Relaxed structures from a DFT study of Al on Zn's site next to a vacancy of Zn in InGaZnO4 (P2/m)

They can include metastable forms and reference structures, such as a clean host or a free molecule. Learned potentials proposed many of the starting structures, and made any amorphous part.

A periodic cell (AlGa24In24O96Zn22, charge +2, net moment 1 μB), relaxed in HSE06:
167
Lattice="-6.6269 -7.6318 8.5523 -6.6422 7.5823 -8.6074 -3.3892 -9.5682 -8.6349" pbc="T T T"
O -10.089 -2.069 -14.865
Ga -8.456 -2.928 -14.571
O -11.642 -2.923 -12.855
O -13.39 -5.816 -12.804
O -6.732 -5.748 -12.803
O -10 -0.092 -12.85
O -9.948 -5.777 -12.684
O -8.351 -2.939 -12.727
O -8.304 2.833 -12.644
In -11.673 -4.83 -11.78
In -10.034 -1.963 -11.708
In -8.351 0.882 -11.714
In -8.366 -4.838 -11.578
In -6.693 -1.937 -11.59
O -11.687 -6.728 -10.719
O -8.393 -1.01 -10.668
O -10.055 -3.857 -10.578
O -6.711 -3.87 -10.645
O -8.331 -6.764 -10.543
Ga -13.299 -9.533 -8.7
Zn -5.003 -6.758 -8.681
Zn -11.665 -6.693 -8.731
Zn -8.349 -1.008 -8.683
Ga -8.36 -6.752 -8.593
Ga -10.035 -3.881 -8.621
Zn -6.688 -3.87 -8.648
Ga -5.034 -0.992 -8.575
Ga -6.705 1.834 -8.584
O -13.383 -7.688 -8.486
O -8.424 -4.86 -8.463
O -6.744 -7.762 -8.402
O -10.078 -1.993 -8.403
O -6.788 3.734 -8.368
O -9.984 -7.644 -8.324
O -11.648 -4.773 -8.298
O -4.982 -4.796 -8.303
O -6.637 -1.918 -8.307
O -8.298 0.924 -8.258
O -13.567 -9.686 -6.663
O -15.009 -6.777 -6.462
O -8.384 -6.755 -6.483
O -10.029 -3.914 -6.463
O -3.399 -3.898 -6.45
O -9.96 -9.549 -6.378
O -11.62 -6.699 -6.359
O -6.616 -3.824 -6.354
O -11.664 -1.031 -6.351
O -5.067 -1.004 -6.444
O -6.702 1.855 -6.418
O -4.94 4.832 -6.443
Ga -3.37 -7.688 -6.259
O -4.987 -6.681 -6.318
O -13.246 -3.81 -6.272
O -8.254 -0.968 -6.319
O -9.922 1.89 -6.265
Ga -8.325 -10.51 -6.168
Al -5.06 -10.543 -6.181
O -6.641 -9.658 -6.236
Ga -10.001 -7.661 -6.171
Ga -11.643 -4.812 -6.151
O -8.348 4.794 -6.192
Zn -11.724 -10.515 -6.132
Zn -13.333 -7.705 -6.109
Zn -6.675 -7.672 -6.088
Zn -8.325 -4.819 -6.055
Ga -5.005 -4.81 -6.15
Zn -9.958 -1.978 -6.094
Zn -3.365 -1.955 -6.124
Ga -6.651 -1.945 -6.133
Ga -8.3 0.914 -6.119
Zn -4.991 0.927 -6.032
Zn -6.652 3.783 -6.027
O -8.388 -10.526 -4.229
O -10.001 -7.662 -4.229
O -11.632 -4.815 -4.194
O -5.022 -4.797 -4.193
O -6.641 -1.965 -4.181
O -8.302 0.909 -4.172
O -10.007 -13.273 -4.148
O -11.698 -10.479 -4.147
O -13.287 -7.7 -4.121
O -6.666 -7.629 -4.098
O -8.282 -4.805 -4.072
O -9.877 -1.994 -4.087
O -3.415 -1.985 -4.122
O -13.248 -1.892 -4.094
O -4.936 0.922 -4.038
O -11.696 0.861 -3.948
In -1.78 -1.045 -3.279
In -6.685 -9.564 -3.201
In -11.691 -12.391 -3.125
In -8.349 -12.384 -3.075
In -10.017 -9.563 -3.131
In -11.65 -6.727 -3.105
In -8.324 -6.724 -3.094
In -5.006 -6.713 -3.126
In -13.278 -3.883 -3.083
In -9.942 -3.898 -3.065
In -3.373 -3.872 -3.073
In -11.491 -1.074 -3.134
In -8.255 -1.004 -3.08
In -5.007 -1.001 -3.059
In -9.95 1.878 -3.051
In -3.31 1.899 -3.051
In -6.647 -3.862 -3.043
In -6.627 1.873 -3.049
O -11.678 -14.354 -2.138
O -6.669 -11.439 -2.139
O -8.349 -8.645 -2.121
O -9.991 -5.804 -2.073
O -3.377 -5.771 -2.07
O -8.383 -14.318 -1.996
O -10.022 -11.453 -1.986
O -11.638 -8.616 -1.966
O -5.037 -8.624 -1.996
O -13.307 -5.778 -1.973
O -11.613 -2.944 -2.048
O -4.997 -2.901 -2.017
O -1.684 -2.8 -1.976
O -3.226 -0.066 -1.979
O -9.894 -0.042 -1.979
O -6.636 -0.047 -2.042
O -6.654 -5.767 -1.944
O -8.293 -2.901 -1.927
O -12.563 -0.555 -1.086
Zn -6.68 -11.438 -0.153
Zn -8.32 -8.626 -0.17
Ga -5.026 -8.606 -0.069
Zn -9.956 -5.799 -0.099
Zn -3.344 -5.74 -0.085
Zn -11.657 -3.063 -0.071
Ga -1.695 -2.832 -0.084
O -11.753 -0.842 -0.105
Zn -6.612 -0.015 -0.053
Ga -3.272 -0.04 -0.077
Ga -8.393 -14.331 -0.028
Ga -10.013 -11.497 -0.037
Ga -6.653 -5.763 -0.023
Ga -8.313 -2.902 0.003
Zn -4.952 -2.869 -0.027
O -8.373 -12.435 0.137
O -10.028 -9.594 0.197
O -11.696 -6.733 0.185
O -5.055 -6.743 0.215
O -6.695 -3.884 0.222
O -8.362 -1.001 0.206
O -9.95 -15.231 0.314
O -6.62 -9.504 0.339
O -8.242 -6.708 0.346
O -9.912 -3.856 0.305
O -3.219 -3.809 0.371
O -4.876 -0.895 0.356
O -1.851 -1.082 0.49
O -8.356 -2.887 2.129
O -6.668 -5.753 2.224
O -4.898 -2.824 2.237
O -9.869 -5.72 2.316
Ga -6.617 -9.525 2.445
O -8.243 -8.574 2.417
Ga -8.256 -6.689 2.442
Zn -8.315 -12.424 2.516
Ga -9.939 -3.824 2.451
Zn -6.628 -3.791 2.495
Ga -3.295 -3.8 2.492
Zn -4.98 -6.688 2.58
O -8.197 -6.711 4.487
In -6.623 -5.561 5.444

A periodic cell (AlGa24In24O96Zn22, charge +1), relaxed in HSE06:
167
Lattice="-6.6269 -7.6318 8.5523 -6.6422 7.5823 -8.6074 -3.3892 -9.5682 -8.6349" pbc="T T T"
O -10.114 -2.049 -14.851
Ga -8.476 -2.907 -14.593
O -13.39 -5.819 -12.812
O -6.734 -5.752 -12.81
O -11.656 -2.922 -12.849
O -10.013 -0.084 -12.838
O -9.952 -5.779 -12.695
O -8.367 -2.931 -12.734
O -8.309 2.832 -12.654
In -11.676 -4.835 -11.787
In -10.043 -1.961 -11.704
In -8.352 0.881 -11.721
In -8.368 -4.837 -11.602
In -6.699 -1.945 -11.608
O -11.686 -6.727 -10.725
O -6.714 -3.876 -10.655
O -8.393 -1.011 -10.672
O -8.329 -6.762 -10.552
O -10.056 -3.862 -10.584
Zn -11.686 -6.719 -8.737
Zn -5.026 -6.749 -8.679
Zn -6.695 -3.866 -8.66
Zn -8.352 -1 -8.687
Ga -8.371 -6.756 -8.604
Ga -10.04 -3.881 -8.629
Ga -5.036 -0.988 -8.582
Ga -6.693 1.861 -8.594
O -13.403 -7.703 -8.473
O -8.428 -4.862 -8.461
O -6.757 -7.76 -8.396
O -10.075 -1.996 -8.417
O -6.773 3.758 -8.366
O -9.988 -7.654 -8.337
O -11.647 -4.786 -8.307
O -4.994 -4.788 -8.299
O -6.639 -1.915 -8.309
O -8.287 0.936 -8.265
O -13.571 -9.683 -6.638
O -8.398 -6.757 -6.485
O -10.037 -3.905 -6.469
O -9.971 -9.555 -6.379
O -15.012 -6.775 -6.432
O -11.624 -6.712 -6.38
O -3.41 -3.889 -6.443
O -6.627 -3.818 -6.355
O -11.675 -1.024 -6.414
O -5.068 -1 -6.445
O -6.692 1.865 -6.434
O -4.949 4.849 -6.42
Ga -3.385 -7.67 -6.251
O -5.012 -6.669 -6.292
O -13.248 -3.813 -6.296
O -8.261 -0.965 -6.327
O -9.921 1.892 -6.284
Ga -8.338 -10.513 -6.17
Al -5.072 -10.537 -6.18
O -6.656 -9.655 -6.234
Ga -10.009 -7.67 -6.176
Ga -11.648 -4.823 -6.174
O -8.352 4.8 -6.185
Zn -11.747 -10.515 -6.148
Zn -13.338 -7.718 -6.123
Zn -6.691 -7.67 -6.078
Zn -8.335 -4.818 -6.067
Ga -5.016 -4.801 -6.143
Zn -9.974 -1.968 -6.079
Ga -6.657 -1.94 -6.141
Zn -3.363 -1.946 -6.112
Ga -8.292 0.923 -6.136
Zn -4.988 0.934 -6.042
Zn -6.644 3.796 -6.05
O -11.697 -10.492 -4.151
O -8.394 -10.535 -4.228
O -10.003 -7.674 -4.235
O -11.635 -4.849 -4.231
O -5.026 -4.787 -4.186
O -6.64 -1.963 -4.189
O -8.278 0.921 -4.199
O -10.005 -13.322 -4.129
O -13.288 -7.706 -4.126
O -6.672 -7.633 -4.088
O -8.281 -4.809 -4.083
O -9.908 -1.973 -4.083
O -3.385 -1.966 -4.111
O -13.256 -1.908 -4.134
O -11.679 0.87 -3.974
O -4.931 0.923 -4.046
In -6.692 -9.568 -3.183
In -11.688 -12.409 -3.138
In -8.354 -12.398 -3.081
In -10.023 -9.572 -3.131
In -11.653 -6.733 -3.111
In -8.33 -6.727 -3.09
In -5.012 -6.71 -3.111
In -13.273 -3.894 -3.112
In -9.947 -3.903 -3.099
In -3.369 -3.865 -3.076
In -8.259 -0.999 -3.096
In -4.997 -0.999 -3.066
In -9.945 1.868 -3.066
In -6.625 1.872 -3.054
In -3.303 1.896 -3.066
In -6.653 -3.857 -3.039
In -11.519 -1.073 -3.041
O -11.683 -14.363 -2.131
O -6.676 -11.451 -2.139
O -8.36 -8.651 -2.116
O -9.991 -5.812 -2.088
O -3.374 -5.764 -2.07
O -11.608 -3.046 -2.094
O -6.626 -0.051 -2.052
O -8.367 -14.309 -1.984
O -10.027 -11.464 -1.988
O -11.645 -8.624 -1.973
O -5.042 -8.625 -1.987
O -13.313 -5.786 -1.983
O -4.995 -2.896 -2.021
O -1.684 -2.816 -1.974
O -3.229 -0.062 -1.971
O -9.821 -0.008 -2.002
O -6.661 -5.762 -1.946
O -8.298 -2.903 -1.941
O -12.548 -0.427 -1.322
Zn -6.686 -11.442 -0.15
Zn -8.329 -8.616 -0.156
O -11.735 -0.859 -0.188
Zn -9.971 -5.76 -0.116
Zn -3.344 -5.734 -0.083
Zn -11.669 -2.898 -0.121
Ga -1.685 -2.826 -0.084
Ga -10.008 0.003 -0.089
Zn -6.648 -0.027 -0.063
Ga -3.285 -0.039 -0.072
Ga -8.397 -14.339 -0.024
Ga -10.019 -11.498 -0.037
Ga -5.032 -8.603 -0.043
Ga -6.661 -5.754 -0.016
Ga -8.331 -2.893 -0.006
Zn -4.96 -2.866 -0.029
O -8.381 -12.435 0.15
O -10.038 -9.597 0.191
O -11.693 -6.73 0.175
O -5.057 -6.731 0.192
O -6.707 -3.871 0.209
O -8.399 -1.001 0.209
O -6.632 -9.511 0.32
O -8.261 -6.689 0.327
O -9.94 -3.826 0.309
O -9.974 -15.171 0.35
O -3.219 -3.798 0.37
O -4.893 -0.893 0.356
O -1.869 -1.083 0.498
O -8.353 -2.893 2.14
O -6.671 -5.757 2.191
O -4.908 -2.829 2.241
O -9.869 -5.713 2.32
O -8.248 -8.565 2.368
Ga -8.26 -6.684 2.441
Ga -9.954 -3.81 2.428
Zn -8.32 -12.422 2.504
Ga -6.624 -9.526 2.454
Zn -6.637 -3.802 2.515
Ga -3.297 -3.799 2.484
Zn -4.983 -6.687 2.6
O -8.183 -6.723 4.492
In -8.368 -8.675 5.333
In -6.6 -5.614 5.521

A periodic cell (AlGa24In24O96Zn22, net moment 1 μB), relaxed in HSE06:
167
Lattice="-6.6269 -7.6318 8.5523 -6.6422 7.5823 -8.6074 -3.3892 -9.5682 -8.6349" pbc="T T T"
O -10.114 -2.047 -14.847
Ga -8.466 -2.904 -14.616
O -13.382 -5.825 -12.812
O -6.747 -5.745 -12.825
O -11.657 -2.923 -12.843
O -10.011 -0.082 -12.834
O -9.96 -5.781 -12.697
O -8.367 -2.928 -12.746
O -8.302 2.826 -12.666
In -11.68 -4.84 -11.785
In -10.038 -1.962 -11.708
In -8.348 0.885 -11.721
In -8.369 -4.835 -11.616
In -6.693 -1.954 -11.62
O -11.689 -6.733 -10.721
O -6.714 -3.879 -10.658
O -8.384 -1.013 -10.679
O -10.051 -3.865 -10.589
O -8.344 -6.754 -10.55
Ga -13.359 -9.573 -8.708
Zn -11.677 -6.729 -8.735
Zn -5.035 -6.748 -8.676
Zn -6.69 -3.869 -8.665
Zn -8.344 -1.005 -8.694
Ga -8.372 -6.753 -8.602
Ga -10.03 -3.882 -8.634
Ga -5.03 -0.997 -8.582
Ga -6.698 1.859 -8.599
O -8.421 -4.862 -8.453
O -6.765 -7.754 -8.356
O -13.391 -7.711 -8.447
O -10.057 -2.003 -8.43
O -6.769 3.755 -8.351
O -9.98 -7.66 -8.33
O -11.628 -4.798 -8.313
O -4.991 -4.785 -8.28
O -6.635 -1.92 -8.301
O -8.288 0.928 -8.276
O -13.534 -9.685 -6.601
O -8.403 -6.749 -6.466
O -10.033 -3.899 -6.464
O -11.667 -1.027 -6.455
O -9.963 -9.552 -6.354
O -15.007 -6.784 -6.423
O -11.612 -6.715 -6.371
O -3.405 -3.873 -6.428
O -5.052 -1.009 -6.439
O -6.702 1.861 -6.441
O -4.951 4.845 -6.411
O -5.012 -6.662 -6.271
O -13.24 -3.831 -6.33
O -6.626 -3.817 -6.345
O -8.258 -0.968 -6.323
O -9.916 1.892 -6.299
Ga -8.338 -10.523 -6.151
Al -5.074 -10.536 -6.173
O -6.659 -9.656 -6.213
Ga -10.002 -7.672 -6.153
Ga -3.386 -7.666 -6.242
Ga -11.638 -4.826 -6.173
O -8.352 4.802 -6.182
Zn -11.725 -10.53 -6.132
Zn -13.328 -7.719 -6.117
Zn -6.695 -7.666 -6.065
Zn -8.334 -4.813 -6.052
Ga -5.01 -4.793 -6.135
Zn -9.977 -1.963 -6.061
Ga -6.648 -1.939 -6.137
Zn -3.334 -1.932 -6.062
Ga -8.296 0.919 -6.136
Zn -4.996 0.933 -6.053
Zn -6.644 3.792 -6.052
O -8.395 -10.555 -4.21
O -9.997 -7.678 -4.213
O -11.627 -4.853 -4.233
O -5.011 -4.77 -4.18
O -6.626 -1.957 -4.189
O -13.239 -1.944 -4.185
O -8.277 0.918 -4.2
O -10.005 -13.407 -4.086
O -11.68 -10.514 -4.137
O -13.279 -7.705 -4.121
O -6.672 -7.634 -4.073
O -8.278 -4.806 -4.07
O -9.921 -1.961 -4.069
O -3.299 -1.909 -4.07
O -4.959 0.935 -4.065
O -11.636 0.867 -4.004
In -6.693 -9.576 -3.165
In -11.681 -12.44 -3.135
In -8.366 -12.441 -3.075
In -10.015 -9.584 -3.108
In -11.649 -6.732 -3.1
In -8.325 -6.725 -3.064
In -5.005 -6.7 -3.104
In -13.273 -3.885 -3.13
In -9.948 -3.892 -3.092
In -3.339 -3.83 -3.08
In -8.259 -0.997 -3.097
In -4.97 -0.987 -3.073
In -9.95 1.859 -3.067
In -6.632 1.87 -3.053
In -3.325 1.904 -3.086
In -6.64 -3.849 -3.033
In -11.555 -1.055 -3.018
O -11.735 -14.354 -2.111
O -6.682 -11.47 -2.137
O -8.355 -8.655 -2.099
O -9.994 -5.803 -2.078
O -3.363 -5.747 -2.077
O -11.615 -3.046 -2.094
O -6.621 -0.054 -2.054
O -8.358 -14.334 -1.966
O -10.025 -11.483 -1.98
O -11.647 -8.631 -1.974
O -5.03 -8.626 -1.991
O -13.312 -5.78 -1.987
O -4.981 -2.885 -2.025
O -1.668 -2.829 -1.958
O -9.81 -0.009 -1.984
O -6.65 -5.754 -1.945
O -8.288 -2.894 -1.945
O -3.288 -0.025 -1.945
O -12.512 -0.45 -1.226
Zn -6.678 -11.46 -0.147
Zn -8.32 -8.622 -0.121
Zn -9.979 -5.749 -0.097
Zn -3.339 -5.728 -0.089
Zn -11.661 -2.91 -0.123
Ga -1.68 -2.825 -0.078
O -11.653 -0.9 -0.097
Zn -6.63 -0.028 -0.068
Ga -3.296 -0.03 -0.06
Ga -8.392 -14.352 -0.022
Ga -10.016 -11.499 -0.03
Ga -5.019 -8.608 -0.039
Ga -6.651 -5.751 -0.004
Ga -8.309 -2.891 -0.008
Zn -4.958 -2.865 -0.03
O -8.382 -12.445 0.163
O -10.042 -9.606 0.175
O -11.706 -6.741 0.162
O -5.042 -6.733 0.168
O -6.693 -3.862 0.19
O -8.366 -1.003 0.227
O -6.611 -9.531 0.291
O -8.263 -6.678 0.294
O -9.925 -3.8 0.292
O -9.981 -15.16 0.365
O -3.22 -3.793 0.378
O -4.894 -0.9 0.384
O -1.881 -1.08 0.508
O -6.667 -5.765 2.134
O -9.909 -5.694 2.225
O -8.336 -2.909 2.151
O -8.233 -8.568 2.267
O -4.917 -2.84 2.263
Ga -6.618 -9.535 2.444
Ga -8.284 -6.675 2.411
Ga -9.956 -3.803 2.418
Zn -8.316 -12.425 2.494
Ga -3.298 -3.802 2.486
Zn -4.984 -6.691 2.596
Zn -6.634 -3.834 2.565
O -8.307 -6.657 4.363
In -8.27 -8.571 5.443
In -6.641 -5.745 5.607

A periodic cell (AlGa24In24O96Zn22, charge +1, net moment 2 μB), relaxed in HSE06:
167
Lattice="-6.6269 -7.6318 8.5523 -6.6422 7.5823 -8.6074 -3.3892 -9.5682 -8.6349" pbc="T T T"
Al -10.006 -1.969 -17.186
O -9.825 -1.858 -15.217
Ga -8.397 -2.903 -14.662
O -13.352 -5.797 -12.835
O -6.731 -5.762 -12.807
O -8.391 -2.904 -12.775
O -10.006 -0.093 -12.772
O -9.992 -5.77 -12.703
O -11.653 -2.923 -12.677
O -8.312 2.8 -12.659
In -11.677 -4.834 -11.732
In -8.364 -4.83 -11.659
In -6.694 -1.95 -11.655
In -10.03 -1.981 -11.628
In -8.33 0.892 -11.645
O -11.702 -6.738 -10.709
O -6.717 -3.868 -10.674
O -8.367 -1.023 -10.656
O -8.364 -6.731 -10.56
O -10.016 -3.888 -10.549
Ga -13.377 -9.618 -8.66
Zn -11.681 -6.736 -8.721
Zn -5.03 -6.706 -8.69
Zn -6.682 -3.86 -8.684
Zn -8.334 -1.009 -8.663
Ga -6.654 -9.585 -8.565
Ga -8.366 -6.734 -8.614
Ga -10.027 -3.88 -8.599
Ga -5.025 -0.996 -8.596
Ga -6.667 1.856 -8.59
Ga -8.281 4.757 -8.54
O -13.397 -7.732 -8.44
O -6.737 -7.683 -8.43
O -8.406 -4.846 -8.42
O -10.061 -1.995 -8.418
O -6.683 3.734 -8.415
O -9.974 -7.655 -8.328
O -11.633 -4.802 -8.309
O -4.97 -4.777 -8.292
O -6.621 -1.923 -8.291
O -8.271 0.934 -8.283
O -13.427 -9.665 -6.552
O -6.821 -9.575 -6.561
O -15.085 -6.778 -6.552
O -8.387 -6.752 -6.476
O -10.043 -3.892 -6.463
O -11.693 -1.04 -6.453
O -8.366 4.61 -6.538
O -9.966 -9.567 -6.398
O -11.617 -6.709 -6.375
O -4.927 -6.688 -6.381
O -3.397 -3.854 -6.431
O -5.04 -1.014 -6.427
O -6.688 1.852 -6.432
O -4.928 4.816 -6.361
O -13.262 -3.836 -6.348
O -6.602 -3.824 -6.335
O -8.254 -0.966 -6.329
O -9.93 1.885 -6.344
Ga -8.344 -10.532 -6.156
Ga -9.991 -7.677 -6.18
Ga -11.648 -4.819 -6.166
Zn -11.691 -10.543 -6.125
Zn -13.35 -7.704 -6.14
Zn -6.661 -7.689 -6.091
Ga -3.365 -7.683 -6.051
Zn -8.329 -4.815 -6.081
Ga -4.985 -4.793 -6.135
Zn -9.982 -1.952 -6.055
Ga -6.636 -1.939 -6.129
Ga -8.292 0.928 -6.141
Zn -6.655 3.812 -6.053
Zn -3.34 -1.925 -6.005
Zn -4.988 0.926 -6.039
O -8.359 -10.538 -4.235
O -10 -7.682 -4.239
O -11.652 -4.824 -4.227
O -4.996 -4.802 -4.185
O -13.291 -1.941 -4.171
O -6.636 -1.947 -4.178
O -8.302 0.921 -4.198
O -9.993 -13.389 -4.108
O -11.662 -10.514 -4.135
O -13.314 -7.682 -4.146
O -6.645 -7.638 -4.108
O -8.3 -4.795 -4.097
O -9.956 -1.934 -4.073
O -3.309 -1.915 -4.015
O -11.625 0.899 -4.04
O -4.957 0.934 -4.046
In -11.677 -12.434 -3.145
In -8.357 -12.428 -3.094
In -10.008 -9.575 -3.112
In -6.682 -9.565 -3.134
In -11.652 -6.727 -3.128
In -8.332 -6.715 -3.107
In -13.294 -3.872 -3.09
In -9.974 -3.865 -3.103
In -6.661 -3.853 -3.079
In -8.3 -0.994 -3.081
In -9.953 1.863 -3.083
In -6.636 1.879 -3.066
In -5.021 -6.698 -3.048
In -3.327 -3.834 -3.037
In -11.621 -1.002 -3.014
In -4.977 -0.97 -3.028
In -1.659 -0.96 -2.966
In -3.319 1.89 -3.042
O -11.709 -14.33 -2.125
O -6.704 -11.475 -2.097
O -8.347 -8.637 -2.118
O -10.004 -5.785 -2.109
O -11.635 -2.945 -2.093
O -6.665 -0.039 -2.059
O -8.326 -14.317 -1.993
O -10.012 -11.472 -1.999
O -11.656 -8.621 -1.996
O -13.293 -5.789 -1.988
O -6.67 -5.75 -1.961
O -3.365 -5.756 -2.049
O -8.305 -2.904 -1.962
O -5.017 -2.905 -2.028
O -9.924 -0.026 -1.965
O -5.033 -8.601 -1.949
O -1.667 -2.872 -1.9
O -3.314 -0.009 -1.895
Ga -8.375 -14.353 -0.051
Ga -10.01 -11.473 -0.052
Zn -6.691 -11.46 -0.107
Zn -8.326 -8.611 -0.12
Zn -9.972 -5.765 -0.121
Zn -3.339 -5.736 -0.056
Zn -11.616 -2.901 -0.105
Zn -4.986 -2.885 -0.053
Zn -6.637 -0.028 -0.073
O -9.964 -15.369 0.03
Ga -5.038 -8.609 0.006
Ga -6.678 -5.766 -0.009
Ga -8.317 -2.909 -0.023
O -8.407 -12.462 0.143
O -10.041 -9.597 0.145
O -11.662 -0.916 0.059
O -1.558 -0.903 0.113
O -11.685 -6.751 0.166
O -5.062 -6.727 0.178
O -6.708 -3.882 0.193
O -8.371 -1.027 0.184
O -6.635 -9.532 0.295
O -8.275 -6.684 0.282
O -9.917 -3.828 0.292
O -3.273 -3.782 0.268
O -4.911 -0.951 0.265
O -6.694 -5.779 2.153
O -8.339 -2.915 2.15
O -4.928 -2.848 2.219
O -8.257 -8.568 2.269
O -9.892 -5.715 2.27
Ga -9.946 -3.827 2.437
Zn -8.332 -12.422 2.51
Ga -6.65 -9.537 2.485
Ga -8.289 -6.693 2.485
Zn -6.646 -3.846 2.545
Ga -3.31 -3.807 2.491
Zn -4.997 -6.693 2.578
O -8.273 -6.704 4.439
In -6.628 -5.73 5.591
O -6.642 -7.639 6.675

A periodic cell (AlGa24In24O96Zn22, charge -1), relaxed in HSE06:
167
Lattice="-6.6269 -7.6318 8.5523 -6.6422 7.5823 -8.6074 -3.3892 -9.5682 -8.6349" pbc="T T T"
Al -10.014 -1.977 -17.187
O -9.811 -1.861 -15.225
Ga -8.396 -2.906 -14.649
O -13.346 -5.799 -12.851
O -6.73 -5.767 -12.799
O -8.374 -2.906 -12.768
O -9.996 -0.094 -12.769
O -9.976 -5.771 -12.701
O -8.312 2.8 -12.658
O -11.611 -2.896 -12.616
In -11.678 -4.801 -11.768
In -8.364 -4.831 -11.648
In -10.04 -1.989 -11.606
In -6.692 -1.954 -11.648
In -8.334 0.888 -11.646
O -11.702 -6.725 -10.727
O -6.711 -3.873 -10.665
O -8.37 -6.729 -10.554
O -8.366 -1.028 -10.648
O -9.984 -3.905 -10.518
Zn -11.68 -6.729 -8.748
Zn -5.035 -6.717 -8.685
Zn -6.679 -3.866 -8.677
Zn -8.338 -1.005 -8.659
Ga -8.362 -6.741 -8.605
Ga -10.021 -3.886 -8.594
Ga -5.019 -0.999 -8.595
Ga -6.664 1.858 -8.59
Ga -6.678 -9.595 -8.506
O -6.741 -7.675 -8.453
Ga -8.301 4.742 -8.481
O -13.396 -7.731 -8.445
O -8.396 -4.852 -8.389
O -10.065 -1.996 -8.401
O -6.673 3.725 -8.441
O -9.98 -7.649 -8.328
O -11.635 -4.802 -8.295
O -4.966 -4.78 -8.289
O -6.617 -1.925 -8.293
O -8.271 0.939 -8.292
O -13.427 -9.667 -6.555
O -6.82 -9.566 -6.559
O -15.084 -6.787 -6.547
O -8.387 -6.76 -6.464
O -10.044 -3.894 -6.453
O -8.34 4.606 -6.534
O -9.976 -9.565 -6.398
O -11.618 -6.71 -6.357
O -4.919 -6.696 -6.384
O -3.397 -3.852 -6.427
O -11.699 -1.035 -6.444
O -5.035 -1.013 -6.432
O -6.679 1.848 -6.437
O -4.919 4.817 -6.359
O -13.264 -3.836 -6.331
O -6.595 -3.822 -6.332
O -8.253 -0.96 -6.345
O -9.926 1.886 -6.344
Ga -8.327 -10.523 -6.188
Ga -9.993 -7.681 -6.184
Ga -11.652 -4.821 -6.167
Ga -8.293 0.939 -6.152
Zn -11.69 -10.541 -6.119
Zn -13.349 -7.708 -6.139
Zn -6.655 -7.716 -6.079
Zn -8.324 -4.823 -6.089
Ga -4.981 -4.803 -6.136
Zn -9.983 -1.948 -6.065
Ga -6.637 -1.934 -6.131
Ga -3.364 -7.694 -6.043
Zn -3.337 -1.926 -5.991
Zn -4.987 0.926 -6.026
Zn -6.662 3.822 -6.046
O -8.365 -10.526 -4.242
O -10 -7.682 -4.235
O -11.654 -4.824 -4.224
O -4.995 -4.818 -4.197
O -13.297 -1.937 -4.166
O -6.65 -1.934 -4.195
O -8.3 0.924 -4.21
O -9.997 -13.39 -4.107
O -11.662 -10.514 -4.127
O -13.313 -7.689 -4.142
O -6.64 -7.626 -4.098
O -8.302 -4.798 -4.102
O -9.955 -1.929 -4.083
O -11.627 0.904 -4.051
O -3.301 -1.908 -4.011
O -4.955 0.935 -4.039
In -6.655 -9.582 -3.161
In -11.674 -12.438 -3.142
In -8.35 -12.425 -3.128
In -9.994 -9.58 -3.116
In -11.65 -6.73 -3.134
In -8.325 -6.722 -3.103
In -13.302 -3.87 -3.077
In -9.975 -3.863 -3.112
In -6.66 -3.85 -3.101
In -8.302 -0.986 -3.091
In -9.949 1.88 -3.105
In -6.64 1.886 -3.068
In -5.019 -6.7 -3.044
In -3.33 -3.832 -3.023
In -11.622 -0.997 -3.025
In -4.978 -0.972 -3.009
In -3.323 1.882 -3.009
In -1.668 -0.965 -2.924
O -11.706 -14.33 -2.125
O -6.735 -11.493 -2.099
O -8.336 -8.642 -2.121
O -10.002 -5.785 -2.113
O -3.367 -5.763 -2.056
O -11.63 -2.941 -2.105
O -5.038 -2.916 -2.083
O -6.679 -0.031 -2.069
O -8.328 -14.317 -1.999
O -10.012 -11.478 -1.998
O -11.649 -8.624 -1.995
O -13.289 -5.8 -1.994
O -6.674 -5.743 -1.959
O -8.312 -2.901 -1.974
O -9.927 -0.015 -1.978
O -5.031 -8.566 -1.915
O -1.667 -2.885 -1.891
O -3.324 -0.009 -1.883
Ga -8.378 -14.357 -0.058
Ga -10.006 -11.478 -0.055
Zn -6.693 -11.464 -0.132
Zn -8.318 -8.616 -0.131
Zn -9.97 -5.766 -0.124
Zn -3.347 -5.717 -0.06
Zn -11.621 -2.904 -0.111
Zn -5.007 -2.89 -0.09
Zn -6.636 -0.032 -0.076
O -9.961 -15.375 0.022
Ga -5.042 -8.6 0.012
Ga -6.686 -5.759 -0.011
Ga -8.325 -2.906 -0.032
O -11.662 -0.918 0.042
Ga -9.992 -0.048 -0.035
O -10.036 -9.602 0.142
O -1.562 -0.906 0.086
O -8.412 -12.472 0.159
O -11.681 -6.755 0.158
O -5.072 -6.714 0.208
O -6.727 -3.882 0.191
O -8.383 -1.028 0.168
O -4.939 -0.968 0.24
O -6.634 -9.539 0.309
O -8.277 -6.687 0.276
O -9.919 -3.829 0.284
O -3.305 -3.782 0.251
O -6.708 -5.77 2.163
O -8.345 -2.912 2.153
O -8.258 -8.563 2.269
O -9.892 -5.713 2.268
O -4.926 -2.842 2.26
Ga -9.945 -3.825 2.446
Ga -3.289 -3.785 2.447
Zn -8.334 -12.428 2.51
Ga -6.654 -9.538 2.489
Ga -8.291 -6.692 2.503
Zn -6.632 -3.829 2.54
Zn -4.996 -6.676 2.563
O -8.278 -6.708 4.45
In -6.628 -5.727 5.589
O -6.634 -7.635 6.669
